Calculated properties

Within r²SCAN, InGaZnO4 (R3m) with Zr on 4% of the In sites (4.9×10²⁰ cm⁻³) (crystal with Ga and Zn in separate layers, periodic array of neutral dopants, at the undoped r2SCAN lattice, no spin-orbit coupling) (remark: not checked against measurements) is found to have a mean energy of the Zr d level in the conduction band (above the valence band edge) of 4.50 eV, a bottom of the Zr d level in the conduction band (above the valence band edge) of 4.16 eV, a top of the Zr d level in the conduction band (above the valence band edge) of 5.17 eV, a filling of the Zr d level in the conduction band of 0.0 % and a share on Zr of the Zr d level in the conduction band of 49 %.